First-principles data

compound, system, method, remark, harmonic wavenumber [cm-1], harmonic wavenumber with D in place of H [cm-1]
alpha-cristobalite SiO2 (101) surface carrying 4.9 × 10¹⁴ single silanols/cm², "band of the C-C stretch of CH bonded to two C and Hf (the lower in wavenumber of 2 such; one mode per cell) at the reacting site before the step O-Hf(C5H5)(OH)2* + H2O → O-Hf(OH)3* + CpH (earlier: HfCp(NMe2)3 binds at O-H and loses NMe2 as HNMe2, then H2O replaces the grafted group's NMe2 with OH, releasing HNMe2 (twice)), supercell cross-section 1.6 nm²", r2SCAN+rVV10, such values missed their lab check in r2SCAN+rVV10, 1144, 1085